Computed values

| Crystal | Case | Method | Remark | Minimum F–Sc separation [Å] | Voronoi volume averaged over the fluorine impurity atoms [Å³] |
|---|---|---|---|---|---|
| F at the asymmetric 35.4° grain boundary (1 -4 1)/(-11 -4 5) (Σ27) in L12 Al3Sc | lowest arrangement found, 1.88 solute atoms per nm² | r²SCAN | the solute changed the boundary's structure | 2.05 | 15.0 |